| formula | symmetry | system | functional | remark | result |
|---|---|---|---|---|---|
| GaNaSiO4 | #146 | - | r²SCAN | - | self-trapping energy EST of a hole 1.02 eV; depth of the in-gap state of the self-trapped hole 2.39 eV |
| (01-12)-oriented Lu4Ba3O9 surface | #146 | - | r²SCAN | - | surface energy γ 1.0 J/m2 |
| chopinite Mg3P2O8 | - | - | r²SCAN | - | self-trapping energy EST of a hole 0.94 eV; depth of the in-gap state of the self-trapped hole 2.41 eV; STH level depth on oxygen 2.41 eV |
| Hg3Re4V2Nb2Ti4 | #65 | - | r²SCAN | - | crystal density 12.19 g/cm^3; energy above the lowest-energy combination of other phases 60 meV atom⁻¹; crystal binding energy relative to isolated atoms 5.08 eV atom⁻¹; D(EF) 0.46 per eV per atom |
| Ta3AuC2As | P21/m | - | GGA-PBEsol | - | shear modulus μ 70 GPa; Young modulus 189 GPa |
| ZrSiSe | #139 | - | r2SCAN+rVV10 | - | formation energy -1.1 eV atom⁻¹ |
| HfMn2O7 | #205 | - | r²SCAN | - | formation energy -2.1 eV atom⁻¹ |
| Mg3CaLiN3 | #160 | - | r2SCAN+rVV10 | - | formation energy -0.9 eV atom⁻¹ |
| RbTaO3 | Pm-3m | - | r²SCAN | - | crystal density 7.96 g/cm^3; energy above the lowest-energy combination of other phases 24 meV atom⁻¹; crystal binding energy relative to isolated atoms 6.28 eV atom⁻¹ |
| alpha-GaAgO2 | #166 | Zn incorporated on the Ga sublattice | a hydrogen-like model (on r2SCAN's band mass) | a hydrogen-like estimate | depth of the impurity acceptor level above the top of the valence band 0.09 eV; energy separation between the deepest defect level and the nearest band edge 0.09 eV |
| (301)-oriented BeAgNaSiS4 surface | #82 | - | r²SCAN | - | surface energy γ 0.4 J/m2 |
| K2CN2 | C2/m | - | r2SCAN+rVV10 | - | crystal density 2.24 g/cm^3; energy above the lowest-energy combination of other phases -167 meV atom⁻¹; crystal binding energy relative to isolated atoms 4.46 eV atom⁻¹ |
| Mg5In4Ga4Se17 | I-4 | - | r2SCAN+rVV10 | - | formation energy -0.9 eV atom⁻¹ |
| rocksalt NdSb | - | H interstitial defect | r2SCAN+rVV10 | 4f moments left out | binding energy for single-H insertion -0.84 eV; change in cell volume induced by one extra hydrogen atom 0.3 Å3; net cell magnetic moment change ΔM for one added H atom 0.00 μB |
| Sr6O5S | #12 | - | HSE06 | - | theoretical Eg^dir 4.45 eV; theoretical fundamental gap including spin–orbit effects 4.28 eV |
| Mo14V14O76Te | #1 | - | r2SCAN+rVV10 | - | formation energy -2.2 eV atom⁻¹ |